{"formula": "monoclinic ordered In0.125Al0.875N", "sg": "Cm", "case": "erbium replacing indium, alloy with ordered site occupancies", "xc": "r2SCAN with HSE06 band edges + a polaron self-interaction correction", "remark": "such peaks were too low in GaN", "photoluminescence peak energy for radiative recombination of a conduction-band electron with the defect in charge state +1 [eV]": 3.36}
{"formula": "the reaction NCCN* → 2 CN* on Ru(0001)", "xc": "RPBE//rev-vdW-DF2", "reaction barrier measured from the adsorbed reactant [eV]": 0.80}
{"formula": "HCOOH on the fully Si–CH3 terminated Si(111) surface", "case": "adsorbed without dissociation, 0.87/nm²", "xc": "r2SCAN+rVV10", "net Bader charge of the adsorbate [e]": -0.02, "adsorption-induced vacuum level shift [eV]": -0.05}
{"formula": "elementary step MoHO2Cl* + * → MoO2Cl* + H* on Mo(110)", "xc": "r2SCAN+rVV10//rev-vdW-DF2", "remark": "this method puts whole depositions too far uphill", "reaction energy at infinite separation of the adsorbed species [eV]": -0.26}